Calculated properties

With r2SCAN+rVV10, we obtain for the band of the bend of OH bonded to Si (the 2nd highest in wavenumber of 3 such; 2 modes per cell) at the reacting site before the step O-H* + O-MoOCl3* → (O)2MoOCl2* + HCl (earlier: MoOCl4 binds at O-H and loses Cl as HCl) on amorphous SiO2 surface with 4.1 OH groups per nm² (1.5 nm² per periodic cell) (remark: such values missed their lab check in r2SCAN+rVV10; one small patch, and a learned potential made the glass) a harmonic wavenumber (intensity-weighted mean) of 882 cm-1.